Simulation summary

r²SCAN on HSE06 geometries predicts that Ni_Sn in rutile SnO2 in P42/mnm (charge -2, spin 1, about D2h symmetry, nucleus: O with 3 Sn at 2.04 to 2.09 Å, 4.69 Å from the atom with the most spin, mean of 2 alike) (remark: in a test radical the isotropic part was over 25% off the all-electron value) has an isotropic ¹⁷O hyperfine coupling a of -5.29 MHz and an axial ¹⁷O hyperfine coupling b (A∥ = a + 2b) of -0.42 MHz.
DD-PBE0 on HSE06 geometries gives the Ge_Al–Zn_Al complex in α-Al2O3 (charge -1, spin 1/2, about C3 symmetry, nucleus: O with 4 Al at 1.83 to 2.00 Å, 4.24 Å from the atom with the most spin, mean of 3 alike) (remark: this charge is never the stable one) an isotropic ¹⁷O hyperfine coupling a of -5.93 MHz, an axial ¹⁷O hyperfine coupling b (A∥ = a + 2b) of -0.77 MHz, a quadrupole coupling eQVzz/h of ¹⁷O of 2.19 MHz and a net spin on the atom (in its Voronoi cell) of 0.005 electrons.
r²SCAN on HSE06 geometries gives the P_Si–Y_Zr complex in zircon-type ZrSiO4 (charge +1, spin 1/2, about Cs symmetry, nucleus: O with 1 Si at 1.60 Å and 2 Zr at 2.15 to 2.30 Å, 2.67 Å from the atom with the most spin, mean of 2 alike) (remark: in a test radical the isotropic part was over 25% off the all-electron value) an isotropic ¹⁷O hyperfine coupling a of -5.79 MHz and an axial ¹⁷O hyperfine coupling b (A∥ = a + 2b) of -10.4 MHz.
HSE06 predicts that the Ga_Hf–N_O complex in HfZrO4 in Pc (polar orthorhombic phase, Hf and Zr in alternate (001) planes, charge -1, spin 1/2, on the O site with 2 Hf and 1 Zr at a mean 2.11 Å, about C1 symmetry, nucleus: O with 2 Hf at 2.03 to 2.16 Å and 1 Zr at 2.16 Å, 2.68 Å from the atom with the most spin) (remark: this charge is never the stable one) has an isotropic ¹⁷O hyperfine coupling a of -15.5 MHz, an axial ¹⁷O hyperfine coupling b (A∥ = a + 2b) of -7.49 MHz, a quadrupole coupling eQVzz/h of ¹⁷O of 1.60 MHz, a field-gradient asymmetry η of 0.51, a net spin on the atom (in its Voronoi cell) of 0.043 electrons and a net s spin on the atom (in its PAW sphere) of 0.002 electrons.
r²SCAN on HSE06 geometries gives the Ta_Zr–H_i complex in monoclinic ZrO2 in P21/c (charge +1, spin 1/2, about C1 symmetry, nucleus: O with 1 Ta at 2.09 Å and 3 Zr at 2.17 to 2.28 Å, 2.09 Å from the atom with the most spin) (remark: this charge is never the stable one; in a test radical the isotropic part was over 25% off the all-electron value) an isotropic ¹⁷O hyperfine coupling a of -5.31 MHz and an axial ¹⁷O hyperfine coupling b (A∥ = a + 2b) of -7.18 MHz.
HSE06 gives the S_O–F_i complex in monoclinic HfO2 (charge 0, spin 1/2, on the O site with 3 Hf at a mean 2.08 Å, about C1 symmetry, nucleus: O with 3 Hf at 2.06 to 2.12 Å, 2.48 Å from the atom with the most spin) (remark: this charge is never the stable one) an isotropic ¹⁷O hyperfine coupling a of -31.8 MHz, an axial ¹⁷O hyperfine coupling b (A∥ = a + 2b) of -17.0 MHz, a quadrupole coupling eQVzz/h of ¹⁷O of -1.29 MHz, a field-gradient asymmetry η of 0.22, a net spin on the atom (in its Voronoi cell) of 0.103 electrons and a net s spin on the atom (in its PAW sphere) of 0.004 electrons.
PBEsol on HSE06 geometries predicts that Mg on Si's site next to interstitial Li in alpha-quartz SiO2 in P3221 (charge +1, spin 1, about C2 symmetry, nucleus: O with 1 Si at 1.68 Å and 1 Mg at 1.96 Å, with the most spin, mean of 2 alike) (remark: the ground state is unsure) has an isotropic ¹⁷O hyperfine coupling a of -9.66 MHz, an axial ¹⁷O hyperfine coupling b (A∥ = a + 2b) of -46.6 MHz, a quadrupole coupling eQVzz/h of ¹⁷O of -9.75 MHz and a net spin on the atom (in its Voronoi cell) of 0.634 electrons.
PBEsol on HSE06 geometries gives the Li_Ga–V_O complex in beta-Ga2O3 in C2/m (charge +2, spin 1, on the Ga site with 4 O at a mean 1.84 Å and the O site with 3 Ga at a mean 1.91 Å, about Cs symmetry, nucleus: O with 3 Ga at 1.86 to 2.02 Å, 2.5 Å from the atom with the most spin, mean of 2 alike) an isotropic ¹⁷O hyperfine coupling a of -13.6 MHz, an axial ¹⁷O hyperfine coupling b (A∥ = a + 2b) of -17.3 MHz, a quadrupole coupling eQVzz/h of ¹⁷O of 1.72 MHz and a net spin on the atom (in its Voronoi cell) of 0.215 electrons.
DD-PBE0 on HSE06 geometries predicts that the Ca_Al–O_N complex in AlN (charge +1, spin 1/2, about C1 symmetry, nucleus: O with 3 Al at 1.87 to 1.89 Å and 1 Ca at 2.20 Å, part of the defect, 3.75 Å from the atom with the most spin) has an isotropic ¹⁷O hyperfine coupling a of 0.26 MHz, an axial ¹⁷O hyperfine coupling b (A∥ = a + 2b) of -0.18 MHz, a quadrupole coupling eQVzz/h of ¹⁷O of 3.16 MHz and a net spin on the atom (in its Voronoi cell) of 0.001 electrons.
PBEsol on HSE06 geometries gives the Li_Mg–Li_Mg complex in MgO (charge 0, spin 1, about D2h symmetry, nucleus: O with 5 Mg at 2.07 to 2.10 Å and 1 Li at 2.12 Å, 3.04 Å from the atom with the most spin, mean of 4 alike) (remark: HSE06, which gave the structure, may spread the hole too far; not a gapped ground state in this method) an isotropic ¹⁷O hyperfine coupling a of -1.08 MHz, an axial ¹⁷O hyperfine coupling b (A∥ = a + 2b) of -2.09 MHz, a quadrupole coupling eQVzz/h of ¹⁷O of -0.25 MHz and a net spin on the atom (in its Voronoi cell) of 0.070 electrons.
PBEsol on HSE06 geometries predicts that Mg on Ti's site next to a vacancy of O in tetragonal SrTiO3 in I4/mcm (charge +1, spin 1/2, on the O site with 4 Sr and 2 Ti at a mean 2.49 Å, about C1 symmetry, nucleus: O with 2 Ti at 1.93 to 2.02 Å and 3 Sr at 2.65 to 2.85 Å, 2.85 Å from the atom with the most spin) (remark: this charge is never the stable one; some of the distortion may be the host's own) has an isotropic ¹⁷O hyperfine coupling a of -3.99 MHz, an axial ¹⁷O hyperfine coupling b (A∥ = a + 2b) of -7.93 MHz, a quadrupole coupling eQVzz/h of ¹⁷O of -1.13 MHz and a net spin on the atom (in its Voronoi cell) of 0.051 electrons.
PBEsol on HSE06 geometries predicts that Ni_Ti in rutile (TiO2) (charge +2, spin 1, about Cs symmetry, nucleus: O with 3 Ti at 1.93 to 2.04 Å, 2.75 Å from the atom with the most spin) (remark: a lower, rearranged state exists; the ground state is unsure; not a gapped ground state in this method) has an isotropic ¹⁷O hyperfine coupling a of -3.88 MHz, an axial ¹⁷O hyperfine coupling b (A∥ = a + 2b) of 2.77 MHz, a quadrupole coupling eQVzz/h of ¹⁷O of -1.35 MHz and a net spin on the atom (in its Voronoi cell) of 0.065 electrons.
r²SCAN on HSE06 geometries predicts that Cd_In in bixbyite In2O3 (charge 0, spin 1/2, on the In site with 6 O at a mean 2.19 Å, about C2 symmetry, nucleus: O with 3 In at 2.15 to 2.20 Å and 1 Cd at 2.25 Å, 2.82 Å from the atom with the most spin, mean of 2 alike) (remark: in a test radical the isotropic part was over 25% off the all-electron value) has an isotropic ¹⁷O hyperfine coupling a of -23.7 MHz and an axial ¹⁷O hyperfine coupling b (A∥ = a + 2b) of -24.9 MHz.
HSE06 gives the Si_La–Zr_La complex in hexagonal La2O3 (charge +1, spin 1/2, about Cs symmetry, nucleus: O with 1 Si at 1.65 Å, 1 Zr at 2.45 Å and 2 La at 2.62 Å, 2.45 Å from the atom with the most spin) (remark: this charge is never the stable one) an isotropic ¹⁷O hyperfine coupling a of -17.0 MHz, an axial ¹⁷O hyperfine coupling b (A∥ = a + 2b) of -1.08 MHz, a quadrupole coupling eQVzz/h of ¹⁷O of -3.03 MHz, a field-gradient asymmetry η of 0.22, a net spin on the atom (in its Voronoi cell) of 0.043 electrons and a net s spin on the atom (in its PAW sphere) of 0.002 electrons.
DD-PBE0 on HSE06 geometries gives the La_Hf–P_Si complex in tetragonal HfSiO4 in I41/amd (charge -1, spin 1/2, about C1 symmetry, nucleus: O with 1 P at 1.61 Å and 2 Hf at 2.18 to 2.30 Å, 1.61 Å from the atom with the most spin) (remark: this charge is never the stable one) an isotropic ¹⁷O hyperfine coupling a of -35.8 MHz, an axial ¹⁷O hyperfine coupling b (A∥ = a + 2b) of -6.77 MHz, a quadrupole coupling eQVzz/h of ¹⁷O of -5.80 MHz and a net spin on the atom (in its Voronoi cell) of 0.044 electrons.
PBEsol on HSE06 geometries predicts that Ni_Zn in ZnO (charge 0, spin 1, about Cs symmetry, nucleus: O with 4 Zn at 1.97 to 1.98 Å, 4.97 Å from the atom with the most spin, mean of 2 alike) has an isotropic ¹⁷O hyperfine coupling a of 4.16 MHz, an axial ¹⁷O hyperfine coupling b (A∥ = a + 2b) of -0.70 MHz, a quadrupole coupling eQVzz/h of ¹⁷O of -0.32 MHz and a net spin on the atom (in its Voronoi cell) of 0.005 electrons.
HSE06 predicts that the N_O–Y_Ge complex in quartz-type GeO2 (charge 0, spin 1, about C1 symmetry, nucleus: O with 1 Ge at 1.71 Å and 1 Y at 2.09 Å, 2.82 Å from the atom with the most spin) has an isotropic ¹⁷O hyperfine coupling a of -7.21 MHz, an axial ¹⁷O hyperfine coupling b (A∥ = a + 2b) of -2.80 MHz, a quadrupole coupling eQVzz/h of ¹⁷O of -5.91 MHz, a field-gradient asymmetry η of 0.09, a net spin on the atom (in its Voronoi cell) of 0.032 electrons and a net s spin on the atom (in its PAW sphere) of 0.002 electrons.
PBEsol on HSE06 geometries gives Zn_Y in cubic Y2O3 (charge 0, spin 1/2, on the Y site with 6 O at a mean 2.28 Å, about C1 symmetry, nucleus: O with 4 Y at 2.26 to 2.37 Å, 2.79 Å from the atom with the most spin) (remark: a lower, rearranged state exists) an isotropic ¹⁷O hyperfine coupling a of -10.4 MHz, an axial ¹⁷O hyperfine coupling b (A∥ = a + 2b) of -18.4 MHz and a net spin on the atom (in its Voronoi cell) of 0.120 electrons.